First-principles data

According to HSE, H interstitial near the Si(001) interface with HfO<sub>2</sub> (0.8 Å into the amorphous HfO2 from interface 2, the lower (001) face of Si against HfO2, bonded to 1 O at charge +1, bonded to 2 Hf at charge -1) (remark: one site in one model; shallow levels aren't counted; its depth differs with its charge) has a most stable defect charge state with the Fermi energy at the top of the silicon valence band of 1 e and a q at E<sub>F</sub> = E<sub>CBM</sub> of Si of -1 e.